First-principles data

CaMgP2Se6 (R3), sheet, 1 layer | vdW-DF-cx | conduction-band effective mass: 0.49 m_e
monoclinic Li3PS3O (Cm, #8) | DFT (r2SCAN) | conduction-band effective mass: 0.77 m_e
orthorhombic BiSbS2I2 (Pmn2_1, #31), two-dimensional crystal, 1-layer | rev-vdW-DF2 | conduction-band effective mass: 0.28 m_e
Bi2SSeTe (P21/m) | r2SCAN+D3(BJ) | conduction-band effective mass: 0.16 m_e
monoclinic BeCd3SeTe3 (Cm, #8) | DFT (PBEsol) | conduction-band effective mass: 0.11 m_e
monoclinic K2IBr3 (C2/m, #12) | DFT (r2SCAN) | conduction-band effective mass: 1.01 m_e
KAuC2 (P42/mmc) | rMS-RPBEl | conduction-band effective mass: 0.32 m_e
monoclinic Mg3ScAlSiO8 (Cm, #8) | SCAN+rVV10 | conduction-band effective mass: 0.44 m_e
MgBi2Te4 (R-3m), sheet, 1 layer | r2SCAN+rVV10 (remark: doubtful) | conduction-band effective mass: 0.12 m_e
monoclinic WMo2S6 (Cm, #8), two-dimensional crystal, 2L | r2SCAN+D3(BJ) | conduction-band effective mass: 0.39 m_e
orthorhombic KTlHgSnTe4 (I222, #23) | hybrid DFT (HSE06) | conduction-band effective mass: 0.25 m_e
orthorhombic BrCl (bromine(I) chloride) (Cmcm, #63) | mTASK | conduction-band effective mass: 2.24 m_e
BaAuBiSe3 (P21/m) | DFT (PBEsol) | conduction-band effective mass: 0.26 m_e
monoclinic W3MoS4Te4 (Cm, #8) | HISS | conduction-band effective mass: 0.81 m_e
orthorhombic Ca8BiSbTe4Br2 (C222, #21) | DFT (PBEsol) (remark: doubtful) | conduction-band effective mass: 0.27 m_e
orthorhombic Pb4Sn2S2TeSe3 (Amm2, #38) | DFT (PBEsol) (remark: doubtful: the gap is so narrow that the bands may be inverted) | conduction-band effective mass: 0.30 m_e
tetragonal Nb2Co2SiGe (P-4m2, #115) | OFR2 | conduction-band effective mass: 0.25 m_e
triclinic MnTa2F12 (P-1, #2) | r2SCAN+rVV10 (remark: doubtful) | conduction-band effective mass: 3.75 m_e
orthorhombic Ba6Au3Sb2As (Immm, #71) | DFT (r2SCAN) (remark: doubtful) | conduction-band effective mass: 0.18 m_e
ThOHCl (R-3m) | TM | conduction-band effective mass: 3.70 m_e
monoclinic In3Al2NP4 (Cm, #8) | DFT (LDA) | conduction-band effective mass: 0.08 m_e
orthorhombic CsCuCdS2 (Cmme, #67) | vdW-DF2 | conduction-band effective mass: 0.34 m_e
orthorhombic Cd2SeS (Pmc2_1, #26) | mBJ | conduction-band effective mass: 0.21 m_e
cubic BaSiF6 (barium fluosilicate) (Fm-3m, #225) | DFT (LDA) | conduction-band effective mass: 0.61 m_e